Formula & Space group & Case & Method & Result \\
\hline
tricopper germanide & No. 187 & Al substituting for Ge, substitution level 1/9 & DFT-PBEsol & a-axis lattice constant 2.685 Å; c lattice constant 8.201 Å; mean dopant–neighbour distance over the 12 closest atoms 2.635 Å; volume change per atom -0.379 % \\
ilmenite zinc tin trioxide & - & In substituting for Sn, substitution level 1/8 & DFT-PBE & a-axis lattice constant 5.384 Å; c lattice constant 14.28 Å; mean dopant–neighbour distance over the 6 closest atoms 2.204 Å; volume change per atom 0.085 % \\